Computed values

With r²SCAN, we obtain for tetragonal Mg2 Ni1 Pt1 Zn2 Zr2 in P-4m2, No. 115 a Pt-site Vzz of -1.05 ×10²¹ V/m² and an EFG asymmetry parameter η at the Pt site of 0.00.

With r²SCAN, we obtain for orthorhombic Au1 Sb2 Sc5 in Pbam, No. 55 an Au-site Vzz of 15.9 ×10²¹ V/m², an EFG asymmetry parameter η at the Au site of 0.37, an Au quadrupolar coupling magnitude of 210 MHz and a highest ν_NQR(Au) of 107 MHz.

With HSE06, we obtain for Mg on Al's site next to Sr on La's site in rhombohedral LaAlO3 in R-3c (remark: a level of Mg_Al–Sr_La may be missing) an Eb (positive if bound) for Fermi level in the middle of the gap of -0.13 eV and an Eb (positive if bound) for Fermi level at the conduction band minimum of -0.13 eV.

With r2SCAN with spin–orbit coupling, we obtain for rhombohedral Ba2 Ir1 O6 Ru1 in R-3m, No. 166 an orbital contribution to the Ru magnetic moment with spins oriented along the c axis of 0.018 μB.

Calculations on orthorhombic C2 Cu1 N3 in Cmcm, No. 63 with r2SCAN+rVV10 and r2SCAN yield a Fröhlich coupling constant α for holes of 2.26, an E_bind of the hole polaron of 66 meV and a polaron effective mass mp* (holes) of 2.0 mₑ.

Calculations on ZnCo4O8 in C2/m with r2SCAN+U yield a n(Zn 3d) per atom summed over filled states of 9.9, a VBM-referenced center of mass of the occupied Zn 3d partial DOS of -4.95 eV, a n(Co 3d) per atom summed over filled states of 7.0, a VBM-referenced center of mass of the occupied Co 3d partial DOS of -2.93 eV, a n(O 2p) per atom summed over filled states of 4.9 and a VBM-referenced center of mass of the occupied O 2p partial DOS of -3.37 eV.

With r²SCAN, we obtain for trigonal Bi1 O6 Pt1 Sr1 in P312, No. 149 a magnon stiffness of 451 meV Å² and an exchange stiffness constant Aex of 1.3 pJ/m.

With r2SCAN with spin–orbit coupling, we obtain for orthorhombic B2 Co2 Rh1 Y1 in Cmmm, No. 65 a MAE density of 0.17 MJ/m³ and an anisotropy energy E_ani of 0.037 meV per magnetic atom.

Calculations on cubic B6 Yb1 in Pm-3m, No. 221 with HSE06 with spin–orbit coupling yield an undoped Seebeck coefficient α at room temperature (scattering rate ∝ DOS) of -125 μV K⁻¹, an undoped Seebeck coefficient α at 600 K (scattering rate ∝ DOS) of -143 μV K⁻¹ and an undoped Seebeck coefficient α at 900 K (scattering rate ∝ DOS) of -119 μV K⁻¹.

With r2SCAN with spin–orbit coupling, we obtain for tetragonal C1 Mn1 Pt1 Sc2 in P4/mmm, No. 123 a Mn orbital moment for magnetization along the b axis of -0.008 μB and a mL(Mn) with spins along the a direction of -0.006 μB.

Calculations on tetragonal Au3 Cu1 Hf2 in P4mm, No. 99 with r²SCAN yield an E_f of -0.48 eV per atom.

With r2SCAN+rVV10, we obtain for orthorhombic Ce2 Rb1 S4 in Pnma, No. 62 a cerium 5d density of states at the Fermi energy per eV per cerium atom of 0.009, a cerium 4f density of states at the Fermi energy per eV per cerium atom of 5.29 and a sulfur 3p density of states at the Fermi energy per eV per sulfur atom of 0.011.

With HSE06, we obtain for orthorhombic Cr1 K2 Ni1 Se4 in Fddd, No. 70 a calculated bandgap of 0.69 eV.

Calculations on orthorhombic Cr1 Fe14 Zn1 in Cmmm, No. 65 with r2SCAN with spin–orbit coupling yield a MAE density of 0.50 MJ/m³, an anisotropy energy E_ani of 0.039 meV per magnetic atom, a μ₀H_K of 0.61 T, a magnetic hardness parameter of 0.39 and a BH_max limit of 698 kJ/m³.

With r²SCAN, we obtain for monoclinic Al8 Ga1 Rh2 in C2/m, No. 12 a mean atoms-in-molecules (AIM) charge on Rh of -4.35 e and a mean atoms-in-molecules (AIM) charge on Al of 1.39 e.

Calculations on the MoSe2/GeBi2Te4 vdW heterojunction with r2SCAN+rVV10 yield an interfacial dipole shift of 0.026 eV.

Calculations on triclinic Ba2 Fe3 O8 in P-1, No. 2 with r2SCAN+U yield a calculated bandgap of 1.20 eV.

Calculations on tetragonal Ba2 F2 Ge1 Te2 in P-4m2, No. 115 with r²SCAN yield a powder d_eff of 0.63 pm/V, a maximum SHG coefficient d for parallel pump and harmonic polarizations of 0.86 pm/V and a Miller's delta of 0.004 pm/V.

With r2SCAN with HSE06 band edges, we obtain for a H monovacancy in orthorhombic LiZn(CO3)(OH) in Pmn21, No. 31 (at the chemical potential limit most favorable to the defect) an E_form (EF at midgap) of 1.11 eV.

Calculations on orthorhombic Au1 Ta1 Te5 in Cmcm, No. 63 with r2SCAN+rVV10 yield an Au-site Vzz of 8.76 ×10²¹ V/m², an EFG asymmetry parameter η at the Au site of 0.50, an Au quadrupolar coupling magnitude of 116 MHz and a highest ν_NQR(Au) of 60.3 MHz.

Calculations on PbSe(100) (Fm-3m) on top of FeGa3(001) (P42/mnm) with r2SCAN+rVV10 with HSE06 band edges (remark: this method missed its lab check) yield a conduction band lineup (PbSe measured from FeGa3) of -0.46 eV.

Calculations on Ni(100) (Fm-3m) on NbP(001) (I41md) with r2SCAN+rVV10 (remark: the work of separation and contact potential missed their lab checks) yield a shortest nearest-neighbour distance across the interface of 2.22 Å and a contact potential Vc of 0.59 eV.

With r²SCAN, we obtain for BaMg2IrAl in P4/mmm an E_f of -0.45 eV per atom.

With r2SCAN+U, we obtain for CrV2O6 in P-1 a calculated bandgap of 1.22 eV.

Calculations on RbSr2Cr2F11 in I4/mmm with r2SCAN with spin–orbit coupling yield a MAE density of -0.031 MJ/m³ and an anisotropy energy E_ani of -0.024 meV per magnetic atom.

Calculations on monoclinic Br3 I4 Rb8 in C2/m, No. 12 with r2SCAN+rVV10 yield a Rb–Br nearest-neighbor distance of 3.47 Å and a Rb–I nearest-neighbor distance of 3.56 Å.

With r²SCAN, we obtain for the Mössbauer signal from 197Au nuclei in tetragonal Au1 In2 Y1 in I4/mmm, No. 139 a nuclear quadrupole splitting of Au of -0.51 mm/s, an Au-site Vzz of -4.78 ×10²¹ V/m² and an EFG asymmetry parameter η at the Au site of 0.00.

Calculations on vanadium on the Bi site in triclinic Bi4 O11 V2 in P-1, No. 2 (on the 2i (0.26, 0.09, 0.35) site) with DD-RSH-CAM (remark: further charges may be stable) yield a (+/0) thermodynamic transition level above the valence band edge of 2.57 eV and a (+/0) thermodynamic transition level below the conduction band edge of 1.48 eV.

Calculations on the Mössbauer signal from 197Au nuclei in monoclinic Au1 Ge4 Rh3 in Pm, No. 6 with r²SCAN yield a nuclear quadrupole splitting of Au of 1.69 mm/s, an Au-site Vzz of 15.0 ×10²¹ V/m² and an EFG asymmetry parameter η at the Au site of 0.61.

Calculations on Ca2IrO4 in I41/acd with r²SCAN yield an Ir quadrupolar coupling magnitude of 323 MHz and a highest ν_NQR(Ir) of 161 MHz.

Calculations on monoclinic Au1 Ba3 O1 in C2/m, No. 12 with r2SCAN+rVV10 yield an Au-site Vzz of 28.5 ×10²¹ V/m², an EFG asymmetry parameter η at the Au site of 0.13, an Au quadrupolar coupling magnitude of 377 MHz and a highest ν_NQR(Au) of 189 MHz.

With r2SCAN+rVV10 with HSE06 band edges, we obtain for substitutional F on the S site in tetragonal Bi2 O1 S2 in P4/nmm, No. 129 (2c site at fractional coordinates (0.25, 0.25, 0.81), growth optimized for forming this defect) (remark: further charges may be stable) a defect formation energy of the +1 charge state for EF at the valence band edge of -0.56 eV and a defect formation energy of the 0 charge state for EF at the valence band edge of 0.72 eV.